At the r²SCAN ΔSCF on r²SCAN+rVV10 geometries level, a surface Ta atom (bonded to 5 N, and to Xe of the adsorbate; 0.7 Å below the adsorbate-free surface's top heavy atom) beside reacted XeF2 (split into Xe (on Ta) and 2 × F (on Ta)) on distorted form of the adsorbate-free c-TaN(100) surface (surface coverage 0.65 nm⁻²) (remark: its lab check passed, but had no case like this; the thin slab distorts; the surface is metastable, as it has a lower form; the slab is probably too thin, so it may be 0.4 eV off; other products may be lower) shows a Ta 4f7/2 core-level shift with respect to the substrate line of -0.03 eV, an initial-state Ta 4f7/2 chemical shift referenced to the substrate signal of -0.10 eV and a final-state relaxation term in BE(Ta 4f7/2) − BE(substrate Ta 4f7/2) of 0.07 eV.

According to PBEsol ΔSCF on r²SCAN+rVV10 geometries, a Ta atom (bonded to 5 Cl, and to O of the surface) of intact adsorbed TaCl5 on α-cristobalite SiO2(101) with 2.4 OSiMe3 and 2.4 OH per nm² (coverage 0.61 per nm²) (remark: not checked against measurements; one of several forms of this termination; less sure, as electrons probably drifted into a level that the hole pulls down; less sure for a transition metal in a compound) has a ΔBE(Ta 4f7/2) vs. gas-phase TaCl5 (reference Ta bonded to 5 Cl) of -1.75 eV.